First-principles data

Task: estimate the r2SCAN result for RbAlO₂ [Fd3̄m, cubic].
Answer: VB1–VB2 splitting 0.00 eV

Q: What does r2SCAN+rVV10 give for CsThSe2F [P21/m]?
A: The Th–F nearest-neighbor distance is 2.16 Å, the Th–Se nearest-neighbor distance is 2.87 Å and the Cs–F nearest-neighbor distance is 2.92 Å.

Q: What does r2SCAN give for Y₂MgRu₃ [P6₃/mmc, hexagonal]?
A: The optical dielectric constant (real part, 633 nm) is -2.7 and the imaginary relative permittivity (2nk) at 633 nm is 23.

Q: What does r2SCAN give for PuCoAl [Amm2, orthorhombic]?
A: The largest magnetic moment from the spin density integrated over an atomic sphere is 4.62 μB.

Q: What does r2SCAN give for Ti3Pd4As4 [I-42m]?
A: The number of electrons in occupied 3d states per Ti atom is 2.8, the titanium 3d band centre (filled states only, valence band top at zero) is -2.10 eV, the number of electrons in occupied 4d states per Pd atom is 9.1, the palladium 4d band centre (filled states only, valence band top at zero) is -4.04 eV, the number of electrons in occupied 4s states per As atom is 1.6 and the arsenic 4s band centre (filled states only, valence band top at zero) is -11.28 eV.

Task: estimate the r2SCAN+rVV10 result for TlNdS₂ [R3̄m, rhombohedral].
Answer: modulus of elasticity in shear 27.0 GPa, tensile modulus 68.3 GPa, Poisson's ratio 0.27, crystal density 6.20 g/cm^3, hydrostatic bulk modulus 48.9 GPa and universal anisotropy index A^U 0.70

Q: What does r2SCAN give for BaSrH₂Cl₂ [P4mm, tetragonal]?
A: The volume per atom is 21.5 Å³/atom.

Q: What does r2SCAN give for YPd2Au4 [I4/mmm]?
A: The main component Vzz of the EFG tensor at Y is 2.76 ×10²¹ V/m², the asymmetry parameter of the electric field gradient at Y is 0.00, the main component Vzz of the EFG tensor at Pd is -3.14 ×10²¹ V/m², the asymmetry parameter of the electric field gradient at Pd is 0.00, the absolute value of eQV_zz/h at the palladium nucleus is 50.2 MHz and the max. NQR freq. (Pd) is 15.1 MHz.

Task: estimate the r2SCAN result for wolframite-type GaTaO4 [P2/c].
Answer: incompressibility 224 GPa

Q: What does r2SCAN + SOC give for Cs₂Hg₃Cl₈ [C2/m, monoclinic]?
A: The magnitude of the valence-band spin splitting is 0.00 meV, the α (VB spin splitting) is 0.00 eV Å, the conduction-band spin splitting is 0.00 meV and the spin-splitting parameter α of the conduction band is 0.00 eV Å.

Q: What does r2SCAN give for Ba2ScCmO6 [Fm-3m]?
A: The net magnetisation is 5 μB per formula unit, the μ0M is 0.38 T and the spin polarization P at the Fermi energy is 100 %.

Q: What does r2SCAN+rVV10 give for C₁₀H₁₀AuClN₂S₂ [C2/c, monoclinic]?
A: The number of electrons in occupied 2p states per N atom is 3.1, the nitrogen 2p band centre (filled states only, valence band top at zero) is -6.73 eV, the number of electrons in occupied 1s states per H atom is 0.6, the hydrogen 1s band centre (filled states only, valence band top at zero) is -6.83 eV, the number of electrons in occupied 5d states per Au atom is 9.6 and the gold 5d band centre (filled states only, valence band top at zero) is -2.62 eV.

Task: estimate the r2SCAN result for Sr2Zn(SeO3)3 [P-1].
Answer: number of electrons in occupied 3d states per Zn atom 9.9, zinc 3d band centre (filled states only, valence band top at zero) -4.26 eV, number of electrons in occupied 4p states per Se atom 2.1, selenium 4p band centre (filled states only, valence band top at zero) -4.78 eV, number of electrons in occupied 2p states per O atom 5.0 and oxygen 2p band centre (filled states only, valence band top at zero) -2.57 eV

Task: estimate the r2SCAN result for V5Fe2 [C2/m].
Answer: net magnetization 0.00 μB/atom

Task: estimate the r2SCAN+rVV10 result for Cs₂CuSe₂ [C2/m, monoclinic].
Answer: ΔHf -0.94 eV/atom

Q: What does r2SCAN+rVV10 give for Sr₃RhSb₃ [C2/m, monoclinic]?
A: The intraband plasma frequency is 2.19 eV, the rms Fermi velocity ⟨v_F²⟩^(1/2) is 3.54 ×10⁵ m/s, the ρ0λ product is 40.0 ×10⁻¹⁶ Ω m², the lowest plasma frequency ωp is 0.90 eV, the maximum plasma energy ħω_p is 3.31 eV and the ρλ product along the best axis is 19.3 ×10⁻¹⁶ Ω m².